Pb2AlCl7 (space group P31m, #157)
functional: r2SCAN+rVV10
magnetic moment per atom: 0.00 Bohr magnetons per atom

Gd6Ir2Al (space group Immm, #71)
functional: r2SCAN
magnetic moment per atom: 0.00 Bohr magnetons per atom

SmTl3 (space group Pm-3m, #221)
functional: r2SCAN
remark: 4f moments left out
magnetic moment per atom: 0.00 Bohr magnetons per atom

LiCoCrO3(PO4) (space group P1)
functional: r2SCAN+U
remark: the magnetic order is undecided
magnetic moment per atom: 0.27 Bohr magnetons per atom